Computed values

| compound | space group | case | functional | remark | result |
|---|---|---|---|---|---|
| rhombohedral SrAgIn$_2$ | R-3m | - | r2SCAN | - | density of electronic states g(E) within roughly 0.2 eV on either side of the Fermi level 0.425 states/eV per atom; average electron speed at the Fermi level 6.413 10⁵ m/s |
| orthorhombic Co$_6$Ni$_3$Cu | Amm2 | (010) face, 12.3 Å thick layer | PBEsol | - | density of electronic states g(E) within roughly 0.2 eV on either side of the Fermi level 1.153 states/eV per atom; spin polarisation in the vicinity of the Fermi level -72.28 %; maximum site-projected spin moment 1.935 Bohr magnetons |
| rhombohedral PtNi$_2$Si$_4$ | R-3m | (11-20) face, 5.5 Å thick layer | r2SCAN | doubtful | density of electronic states g(E) within roughly 0.2 eV on either side of the Fermi level 0.280 states/eV per atom |
| CaPdAuGa2 | - | (100) film, about 8 Å thick (on the ordered crystal's own axes) | HSEsol | doubtful | density of electronic states g(E) within roughly 0.2 eV on either side of the Fermi level 0.507 states/eV per atom |
| YAuCuIn | F-43m | (110) surface, 4.8 Å film | rMS-RPBEl | - | density of electronic states g(E) within roughly 0.2 eV on either side of the Fermi level 0.485 states/eV per atom |
| orthorhombic MoPt$_5$ | Cmmm | (010) face, 11.8 Å thick layer | PBEsol | - | density of electronic states g(E) within roughly 0.2 eV on either side of the Fermi level 1.260 states/eV per atom |
| platinum monoboride | - | film with its surfaces parallel to the (11-20) planes, thickness ~9 Å, Ag replacing the outermost Pt atoms | PBEsol | - | density of electronic states g(E) within roughly 0.2 eV on either side of the Fermi level 0.188 states/eV per atom |
| tetragonal Zr$_5$Te$_4$ | I4/m | (001) face, 7.6 Å thick layer | PBEsol | - | density of electronic states g(E) within roughly 0.2 eV on either side of the Fermi level 1.008 states/eV per atom |
| cubic AuCu | Pm-3m | (110) face, 8.6 Å thick layer | r2SCAN | doubtful | density of electronic states g(E) within roughly 0.2 eV on either side of the Fermi level 0.261 states/eV per atom |
| TaNbAgS4 | P3m1 | sheet, 1 layer | rVV10 | - | density of electronic states g(E) within roughly 0.2 eV on either side of the Fermi level 0.419 states/eV per atom |
| orthorhombic ScZnSn | Pnma | (010) face, 4.3 Å thick layer | HSE06 | - | density of electronic states g(E) within roughly 0.2 eV on either side of the Fermi level 0.717 states/eV per atom |
| tetragonal Gd$_2$CoAl$_4$Ge$_2$ | I4/mmm | (100) face, 4.1 Å thick layer | HSE12s | - | density of electronic states g(E) within roughly 0.2 eV on either side of the Fermi level 0.302 states/eV per atom; spin polarisation in the vicinity of the Fermi level -8.94 %; maximum site-projected spin moment 7.191 Bohr magnetons |
| Ni8P | I4/mmm | (101) surface, 9.4 Å film | HSE12s | doubtful: the cells may be in different spin or electronic states, so their differences needn't come from the stated change | density of electronic states g(E) within roughly 0.2 eV on either side of the Fermi level 0.225 states/eV per atom; spin polarisation in the vicinity of the Fermi level -2.45 %; maximum site-projected spin moment 1.024 Bohr magnetons |
| C40 VSi2 | P6222 | (11-20) surface, 9.8 Å film | r2SCAN+D3(BJ) | - | density of electronic states g(E) within roughly 0.2 eV on either side of the Fermi level 0.608 states/eV per atom |
| rhombohedral Hf$_2$GaN | R-3m | (11-20) face, 9.5 Å thick layer | r2SCAN | - | density of electronic states g(E) within roughly 0.2 eV on either side of the Fermi level 0.381 states/eV per atom |
| Pt$_2$SnBi | - | film with its surfaces parallel to the (001) planes, ~15 Å slab cut parallel to the {10-10} planes of the hexagonal parent structure | N12 | doubtful | density of electronic states g(E) within roughly 0.2 eV on either side of the Fermi level 0.460 states/eV per atom |